{"formula": "Cs4Pb2Cl4I3Br", "sg": "Amm2", "xc": "LAK", "remark": "doubtful: it includes the strain energy of another functional's geometry", "enthalpy of mixing ΔH_mix from the I4/mmm end members Cs2PbCl2Br2 and Cs2PbCl2I2 [meV atom⁻¹]": 2.190}